{"compound": "bare W(110) versus amorphous Si₃N₄ with 4.3 NH₂ and 4.3 NH per nm²", "system": "initial uptake of SiH2I2 after the inhibitor (dimethylamino)trimethylsilane (100 Pa; a full layer wherever it stays), precursor at 10 Pa", "method": "transition-state theory on optB88-vdW//r2SCAN+rVV10 (no better than guessing on published processes)", "remark": "r2SCAN+rVV10 missed its lab check on sticking probabilities; first steps on ideal surfaces, not a film's selectivity; one patch of a glass that a learned potential made; the limits are for a further step that takes 1 s or no time; the slab has a lower form; this approach missed its lab check on selectivity; uptake on W(110) is rough", "lower estimate of log10 of the relative uptake rate, W(110) vs. Si₃N₄, at T = 250 °C": -7.2, "lower estimate of log10 of the relative uptake rate, W(110) vs. Si₃N₄, at T = 400 °C": -5.4, "upper estimate of log10 of the uptake rate on W(110) relative to Si₃N₄ at 250 °C": -6.1, "upper estimate of log10 of the uptake rate on W(110) relative to Si₃N₄ at 400 °C": -4.4}